DFT results

We ran r2SCAN ΔSCF on r2SCAN+rVV10 geometries on an O atom (bonded to C and Al, and to Ga of the surface) of intact adsorbed AlMe2(OiPr) on a-InGaZnO4 functionalized with OH at 6.9 groups/nm² (adsorbate coverage of 0.86 per nm²) (remark: not checked against measurements; one small patch, and a learned potential made the glass; the surface is metastable, as it has a lower form; a bond of the surface opens) and found that its shift in oxygen 1s binding energy from that of oxygen bonded to carbon and aluminum in dimethylaluminium isopropoxide vapour is 0.01 eV, its initial-state part of the O 1s shift (relative to O bonded to C and Al in gaseous AlMe2(OiPr)) is 1.18 eV and its final-state (screening) part of the O 1s shift (relative to O bonded to C and Al in gaseous AlMe2(OiPr)) is -1.17 eV.
When an O atom (in C3H9OSi; bonded to C and Si; accepting an H bond from O) of the adsorbed product of the step O-H* + SiMe3(OMe) → O-SiMe2(OMe)* + CH4 on a-SiO2 functionalized with OH at 4.1 groups/nm² (adsorbate coverage of 0.69 per nm²) is calculated with r2SCAN ΔSCF on r2SCAN+rVV10 geometries (remark: not checked against measurements; one small patch, and a learned potential made the glass; the surface is metastable, as it has a lower form; the product may have lower forms), the core-level O 1s binding-energy shift (relative to O bonded to C and Si in gaseous SiMe3(OMe)) is 0.68 eV, the initial-state part of the O 1s shift (relative to O bonded to C and Si in gaseous SiMe3(OMe)) is 1.45 eV and the final-state (screening) part of the O 1s shift (relative to O bonded to C and Si in gaseous SiMe3(OMe)) is -0.77 eV.